Compound, System, Theory, Remark, Result
a-Al2O3 on (-201)-oriented β-Ga2O3, Ga atom (bonded to 4 O at 1.81 to 1.95 Å; 2.4 Å from the defect's centre; 4.0 Å into the β-Ga2O3 from the interface) at interstitial H (charge +1; 4.0 Å into the β-Ga2O3 from the interface) in a stack, r2SCAN ΔSCF on HSE06 geometries, atoms' shifts narrowly missed their lab check; one small model of the interface; the glass has partly ordered, ΔE_B(Ga 2p) relative to the mean line in defect-free β-Ga2O3 0.67 eV
aq. reaction producing NH3 + GeF3Cl from HCl + GeF3(NH2), "purely implicit solvation in pure water, undissociated molecules at 1 M", ωB97M-V/SMD//B3LYP-D4, checked against only a few measurements, Δ_rG(25 °C) -12.4 kJ/mol; reaction electronic energy -17.3 kJ/mol